Computed values

Crystal  Space group  System  Functional  Remark  Result
In-Ga-O in the amorphous phase (In:Ga at. ratio 1:5)  -  Ga atom (bonded to 4 O; 3.72 Å from the defect) at an O vacancy (charge +2; the missing O was bonded to 4 Ga; nearest metals Ga at 2.2 Å, Ga at 2.2 Å, Ga at 2.5 Å, Ga at 2.7 Å and Ga at 3.5 Å)  DFT-r2SCAN  such values missed their lab check; a learned potential made the glass  ⁷¹Ga quadrupole coupling C_Q (eQV_zz/h) -15.7 MHz; quadrupolar asymmetry 0.41
8-formula-unit anatase TiO2 supercell with 1 Hf substituted for Ti  -  single-domain (101) film, 0% epitaxial strain, P-42m phase, parent anatase axes, T = 0 K, fixed strain  DFT-PBEsol  the same calculation in r2SCAN+rVV10 missed its lab check  average static dielectric constant 65.6; total (electronic + ionic) out-of-plane dielectric constant 77.4; static dielectric constant ε_0 in the a direction 85.1; static dielectric constant along b 85.1; c-axis static dielectric constant 26.6
gaseous InCl3(PH3)  -  name: trichloro(phosphine)indium  ωB97M-V//ωB97X-D3(BJ)  not checked against measurements  vertical ionization potential 11.01 eV; vertical EA 0.27 eV; AEA to a weakly bound anionic complex of fragments 1.89 eV; vertical detachment energy of the anion (weakly bound fragments) 3.58 eV
amorphous In-Zn oxide (In:Zn = 1:2)  -  O atom (bonded to 2 In and 2 Zn; 2.49 Å from the defect) at an O vacancy holding two H (charge 0; as two H on metals; the missing O was bonded to 2 In and 2 Zn; nearest metals Zn at 1.9 Å, In at 2.1 Å, In at 2.2 Å, Zn at 3.0 Å and Zn at 3.3 Å)  DFT-r2SCAN  such values missed their lab check; a learned potential made the glass  C_Q(¹⁷O) 1.94 MHz; quadrupolar asymmetry 0.82
B- and P-doped silica glass with B:P:Si = 3:2:14 (simulated as Si28B6P4O75)  -  reaction P=O + NH3 → P(NH2)-OH of one molecule with one P=O bond, at one 1.45 Å bond picked as typical, with the attacked P bonded to O at 1.45, O at 1.57, O at 1.57 and O at 1.60 Å, and the double bond's O to 1 P, at the transition state  r2SCAN+rVV10  the glass is a bond-switching model  imaginary-mode wavenumber with the rest of the host held rigid 1336 cm⁻¹; distance from the attacked P to the double bond's O 1.55 Å; distance between the attacked P and the N of the molecule 1.82 Å; r(N_mol···H_transferred) 1.31 Å; distance from the double bond's O to the transferred H 1.23 Å
amorphous oxide with a metal composition of In:Ga:Zn = 2:2:1  -  O atom (bonded to 1 In, 1 Ga and 1 Zn; 3.42 Å from the defect) at interstitial H (charge -1; as a hydroxyl; nearest metals Ga at 2.6 Å, In at 2.6 Å, Ga at 2.6 Å, In at 2.7 Å and Ga at 3.1 Å)  DFT-r2SCAN  not checked against measurements; a learned potential made the glass; it may ionize in a larger cell; metals trap two of the electrons, and in HSE06 such forms are almost never as stable as charge +1; without the cell's charged background, about 0.2 eV higher per unit of positive charge; with the core hole its sign may differ  initial-state chemical shift of the O 1s binding energy from its mean in the defect-free film 0.25 eV; initial-state chemical shift of the O 1s XPS binding energy from the same atom's defect-free value 0.17 eV
wurtzite Al0.67Sc0.33N containing 8.33 at.% lanthanum relative to total cations  -  (0001) film, +3% biaxial strain, one Al28Sc16La4N48 SQS  r2SCAN+rVV10  -  average Born dynamical charge of Al transverse to the c axis 2.69 e; mean Z*_33 of Al (3 ∥ c) 2.81 e; average Born dynamical charge of Sc transverse to the c axis 3.01 e; mean Z*_33 of Sc (3 ∥ c) 3.43 e; average Born dynamical charge of La transverse to the c axis 3.79 e; mean Z*_33 of La (3 ∥ c) 3.78 e
bixbyite In2O3  -  Pb-for-In substitution (Pb_In), Wyckoff 24d, CN = 6 (O), d_avg = 2.19 Å  DFT-r2SCAN  -  Bader charge of the Pb atom in charge state +1 2.13 e
fcc Rh(111) / Si-terminated fluorite CoSi2(111) junction  -  bottom layer named first, 13:7 surface-cell coincidence, residual strain ≤ 1.3%, close-packed rows at 5° to those of the preceding crystal  RPBE  the same calculation in r2SCAN missed its lab check; an idealized interface  work of adhesion between lower Rh and upper CoSi2 3.35 J m-2
the reaction NH3* + Cl* → NH2* + HCl* on Al-terminated Al3Ti(110)  -  -  harmonic transition-state theory on r2SCAN+rVV10//rev-vdW-DF2  the same calculation in rev-vdW-DF2 missed its lab check on barriers; a lower minimum lies just before the saddle  log10 of the forward rate constant in site⁻¹ s⁻¹ at 200 °C and unit coverages -2.6; log10 of the forward rate constant in site⁻¹ s⁻¹ at 300 °C and unit coverages -0.1; log10 of the forward rate constant in site⁻¹ s⁻¹ at 400 °C and unit coverages 1.7
SiH3Br adsorbed on W(110)  -  -  rev-vdW-DF2  this method missed its lab check on binding energies; some starts fell apart, so it may be short-lived  harmonic Gibbs free energy of adsorption at 10 Pa and 200 °C -1.57 eV; harmonic Gibbs free energy of adsorption at 10 Pa and 300 °C -1.31 eV; harmonic Gibbs free energy of adsorption at 10 Pa and 400 °C -1.06 eV
HfP2  Pnma  r2SCAN structure, axes b < a < c  PBEsol + Boltzmann transport with a constant mean free path  not checked against measurements  orbital MR (B ⊥ I, Bλ = 100 T nm, three-axis average) 2.7 %; orbital MR (B ⊥ I, Bλ = 1000 T nm, three-axis average) 100 %; orbital contribution to the longitudinal magnetoresistance at Bλ = 100 T nm, averaged over x, y and z 1.1 %; orbital contribution to the longitudinal magnetoresistance at Bλ = 1000 T nm, averaged over x, y and z 24 %
methyl-terminated OSG (SiCOH) with Me/Si = 1.0 (Si22C22O33H66 cell)  -  reaction Si-O + H2O → Si-OH + H-O of one molecule with one Si-O bond, site selected as typical, Si–O distance 1.62 Å, first shell of 3 O and 1 C for the attacked Si and 2 Si for the leaving O, Si–O–Si = 168°  transition-state theory on r2SCAN+rVV10  not checked against measurements; the glass is a bond-switching model; no tunnelling or back reaction  lg A at 25 °C (prefactor A in s⁻¹, incl. ZPVE contribution) 13.6; log10(k/s⁻¹) at 400 °C, with the molecule already next to the bond 1.6; log10 of the number of reactions per bond per second at 400 °C when equilibrated with the gas at 1 bar -4.3; lg A at 400 °C (prefactor A in s⁻¹, incl. ZPVE contribution) 12.6; log10(k/s⁻¹) at 900 °C, with the molecule already next to the bond 5.9; log10 of the number of reactions per bond per second at 900 °C when equilibrated with the gas at 1 bar -0.4
underdense amorphous InGaZnO4 of density 4.75 g/cm³  -  In atom (bonded to 5 O; 2.63 Å from the defect) at interstitial H (charge +1; as a hydroxyl; nearest metals In at 2.6 Å, In at 2.6 Å, Ga at 2.8 Å, Zn at 3.4 Å and In at 3.5 Å)  HSE06 on r2SCAN geometries  such values missed their lab check, which had only other elements; a learned potential made the glass; the sign means little, as η is near 1  ¹¹⁵In nuclear quadrupole coupling constant (C_Q) -150 MHz
non-crystalline Si3N4 with surface concentrations [NH2] = 4.3 nm⁻² and [NH] = 4.3 nm⁻²  -  etch step (*N)2(*NH)Si(NH2) + HF(g) + HF(g) → (*N)(*NH)SiF(NH2) + *NH + HF(g) (HF breaking the Si-N back bond (to *N), with a second HF as the proton's relay), scission of the 1.81 Å bond at the Si with starting Si-N bonds of 1.71, 1.71, 1.81 and 1.85 Å, in-plane cell area 1.16 nm²  rev-vdW-DF2//r2SCAN+rVV10  not checked against measurements; a lower adsorbed state, with the proton already passed, may exist; a proton is already shared or passed in the adsorbed state; one patch of a glass that a learned potential made; one site of one small amorphous model; the surface is metastable, as it has a lower form  co-adsorption energy of the two reactant molecules (negative if bound) -1.69 eV
gas-phase reaction GeMe3(NMe2) → GeMe2(NMe2) + Me  -  -  a collision-limit estimate on ωB97M-V//PBE0-D3(BJ)  not checked against measurements  log10 of the upper-bound first-order rate constant (s⁻¹) in the high-pressure limit at 200 °C -17.1; log10 of the upper-bound first-order rate constant (s⁻¹) in the high-pressure limit at 300 °C -10.9; log10 of the upper-bound first-order rate constant (s⁻¹) in the high-pressure limit at 400 °C -6.5
orthorhombic antipolar ZrO2 (space group No. 61, Pbca) containing cerium on 6.25% of its cation sites  -  epitaxial constraint: polar phase (001), biaxial strain -1%, orientation of lowest energy for this phase, 1 SQS, Zr30Ce2O64  DFT-r2SCAN  not checked against measurements  relative energy (polar Pca2_1 film = 0) -11.4 meV per formula unit
amorphous HfO2 film surface with an areal OH density of 6.7/nm²  -  tetrakis(ethylmethylamido)hafnium adsorbed on a full inhibitor layer of butanethiol (bound by BuSH + OH* → C4H9S* + H2O; 3.3 per nm²), less one molecule per cell,, 1.19 nm² surface unit cell, gas-phase pressure of 10 Pa  transition-state theory on rev-vdW-DF2//r2SCAN+rVV10  not checked against measurements; one patch of a glass that a learned potential made; with estimated vibrations  log10 θ_eq of the intact molecule at 250 °C, neglecting reactions -7.7
brookite TiO2 supercell of 8 formula units with 2 Ti replaced by Nd and 1 O removed  -  most stable of the configurations tested, unstressed  r2SCAN+rVV10  this method missed its lab check; the rutile cell is partly reconstructed; the brookite cell is probably only metastable; the brookite cell is partly reconstructed; these methods wrongly put other TiO2 phases below rutile; the brookite cell's phonons weren't tested  energy relative to rutile -102.6 meV per formula unit
gaseous Ge(OH)(dmamp)  -  name: (1-dimethylamino-2-methyl-2-propoxo)(hydroxo)germanium  ωB97M-V//ωB97X-D3(BJ)  not checked against measurements; the ion is at best metastable; a dipole-bound anion wouldn't show in this basis  AEA (anion rearranges) -0.35 eV
(NH2 + H)/Si(100)-(2×1) (one pair per dimer, all NH2 on one side of the row)  -  surface Si atom (bonded to N and 2 Si, and to O of the adsorbate; 1.5 Å below the adsorbate-free surface's top heavy atom) beside reacted acetylacetone (enol) (inserted into a surface Si-Si bond), coverage 0.85 × 10¹⁴ cm⁻²  PBEsol ΔSCF on r2SCAN+rVV10 geometries  other products may be lower  Si 2p3/2 core ionization energy (relative to the vacuum level of the surface with no adsorbate, calibrated using one experimental peak) 104.71 eV; silicon 2p3/2 core-electron binding energy shift (ΔCEBE) from the same level in the substrate 1.33 eV
hydroxylated wurtzite ZnO(0001), with 5.6 bridging OH per nm²  -  C atom (in C6H6N; bonded to N and 2 C) of the adsorbed product of the step OH* + aniline → NHPh* + H2O, coverage 0.92 per nm²  r2SCAN on r2SCAN+rVV10 geometries  the slab has an unscreened polarization field; the product may have lower forms  Bader effective charge of carbon in the ground state 0.50 e; Bader charge on C in the core-hole state, including the charge of the hole -0.79 e; number of electrons gained by the adsorbate on core-hole formation from Bader analysis, which overestimates the charge transfer 0.17
SiOCH, modeled as methylated amorphous SiO2 with 2.8 Si-CH3 and 1.4 OH per nm²  -  reaction O-[C3H9Si]* + Ru(EtCp)2 → O-Ru(EtCp)* + [C3H9Si]EtCp (Ru(EtCp)2 = bis(ethylcyclopentadienyl)ruthenium) at a full inhibitor layer of (dimethylamino)trimethylsilane (bound by SiMe3(NMe2) + H* → SiC3H9* + C2H7N; 0.7 per nm²), 1.45 nm² surface unit cell, gas-phase pressure of 10 Pa  transition-state theory on rev-vdW-DF2//r2SCAN+rVV10  not checked against measurements; a higher saddle may lie on the way; from a constrained structure, not a true saddle; one patch of a glass that a learned potential made; the slab may have a lower form; with estimated vibrations  log10 of the net rate per site in s⁻¹ at 150 °C, ignoring competing reactions -38.2; log10 of the net rate per site in s⁻¹ at 250 °C, ignoring competing reactions -31.1; log10 of the net rate per site in s⁻¹ at 350 °C, ignoring competing reactions -26.3
amorphous oxide with a metal composition of In:Ga:Zn = 5:1:6  -  O atom (bonded to 1 In, 1 Ga and 2 Zn; 2.64 Å from the defect) at an O vacancy holding two H (charge +2; as one H on metal and a hydroxyl; the missing O was bonded to 1 In, 1 Ga and 1 Zn; nearest metals Zn at 1.7 Å, Ga at 2.0 Å, In at 2.8 Å, Zn at 3.3 Å and Zn at 3.3 Å)  LAK on r2SCAN geometries  such values missed their lab check; a learned potential made the glass  C_Q(¹⁷O) 3.24 MHz
single Rh adatom at an A-type step on Rh(111) with Ru in every other edge site  -  -  transition-state theory on PBEsol  the same calculation in r2SCAN+rVV10 missed its lab check on barriers; the added element's arrangement is assumed  single-path rate of terrace migration by hopping at 25 °C 3.9e+07 s⁻¹; single-path rate of terrace migration by hopping at 100 °C 3.6e+08 s⁻¹; single-path rate of terrace migration by hopping at 250 °C 4.7e+09 s⁻¹; single-path rate of terrace migration by hopping at 400 °C 1.9e+10 s⁻¹
gas-phase dissociative ionization e⁻ + Ru(MeCp)H → Ru(MeCp) + H⁺ + 2 e⁻  -  -  PBE0-D3(BJ)//ωB97X-D3(BJ)  not checked against measurements  E_th (thermochemical, 0 K) 16.75 eV
unsupported 5-cation-layer Hf0.5Zr0.5O2 (101) slab cleaved from the tetragonal P42/nmc phase  -  indexed with a = 3.6 Å, b = 3.6 Å, c = 5.2 Å, Hf and Zr on alternating planes, each surface with 2 × (2 F in place of one O) per 45 Å²  r2SCAN+rVV10  not checked against measurements  surface energy (mean of both faces, relative to the crystal and free HF and H2O at 0 K) -0.11 J m-2; E_form referenced to monoclinic P21/c bulk and free molecular HF and H2O at 0 K 62.9 meV per cation; parent-crystal ΔE vs. bulk monoclinic (P21/c) 94.9 meV per cation; reaction energy relative to the bare film per O replaced by 2 F, consuming HF and releasing H2O (negative if favorable) -2.281 eV; absolute electrostatic potential energy difference between the vacuum regions on either side of the slab 0.04 eV; ionisation potential shift relative to the clean slab (measured from the bulk valence band maximum, averaged over the two faces) 1.53 eV
fluorosilicate glass (SiOF) with 7 atomic percent fluorine (model composition Si36F8O68)  -  reaction Si-O + NH3 → Si-NH2 + H-O of one molecule with one Si-O bond, single typical site: bond length 1.62 Å, Si under attack with 4 O neighbors, departing O with 2 Si neighbors and a bond angle of 150°  r2SCAN+rVV10  not checked against measurements; the glass is a bond-switching model  relative energy ΔE of the reactant complex (free gas + empty glass = 0) -0.41 eV
TiSi2  Fddd  diffusion of interstitial H, no tunneling, with a the shortest axis and c the longest, in the slowest direction, along [100]  r2SCAN+rVV10 + harmonic transition-state theory on rescaled r2SCAN geometries and vibrations  not checked against measurements  log10 of the diffusion coefficient in m²/s at 100 °C -12.3; log10 of the diffusion coefficient in m²/s at 400 °C -9.8; log10 of the diffusion coefficient in m²/s at 800 °C -8.6; activation energy for diffusion from the Arrhenius slope at 400 °C 0.42 eV; log10 D_0 (D_0 in m²/s, T = 400 °C) -6.6
gaseous CF3Br⁻  -  doublet, anion of: bromotrifluoromethane  ωB97X-D3(BJ)  -  zero-point energy E_ZP 0.317 eV; min. harmonic vib. freq. 75 cm⁻¹; highest normal-mode frequency (harmonic) 1109 cm⁻¹
Ti(NMe2)4 adsorbed on AlN(0001), with NH2 on three in four of the top Al atoms and NH3 on the rest  -  coverage 1.00 × 10¹⁴ cm⁻², molecular state  ωB97M-V//r2SCAN+rVV10  not checked against measurements; the slab has an unscreened polarization field  E_ad (negative values indicate attraction to the surface) -0.80 eV
neutral complex [Ni(CO3)(H2O)4] in water  -  octahedral, triplet, ligand bound by 2 O; ligand, in any protonation state: carbonate  ωB97M-V/SMD//B3LYP-D4 with 12 explicit outer waters  -  total outer-water charge (IAO) 0.13 e